First-principles data

## a single Pd adatom on two layers of pseudomorphic Pd on Ru(0001)
r2SCAN+rVV10 results
remark: not checked against measurements; the added element's arrangement is assumed
lowest hopping diffusion barrier: 0.111 eV

## single Cu adatom on Cu(100) with 25% of the surface-layer atoms replaced by Co
r2SCAN+rVV10 results
remark: not checked against measurements; the added element's arrangement is assumed
lowest hopping diffusion barrier: 0.609 eV
surface exchange barrier: 0.934 eV